In2BAs3 [P3m1], point defect Ga_In (site 4 of 4), substitution level 1/16
functional: LDA
remark: doubtful: it includes the strain energy of another functional's geometry
ΔE_sub: -0.49 eV

MgLa2Cu4Si3 [C222], point defect Al_Si (5-fold site), substitution level 1/9
functional: PET-OMAD-S (machine-learned potential)
ΔE_sub: 0.79 eV

Pb4SnSSe4 [R3m], point defect As_S, substitution level 1/4
functional: PET-OMAD-S (machine-learned potential)
ΔE_sub: 1.10 eV

Hf4NbC2N3 [Cm], point defect H_C (site 1 of 2), substitution level 1/6
functional: PET-MAD-S 1.6 (machine-learned potential)
ΔE_sub: 1.79 eV